First-principles data

With DFT (PBEsol), we obtain for the (110) surface of BeHgS2 (space group I-42d) (3.8 Å film) a specific surface energy of 0.36 J/m^2.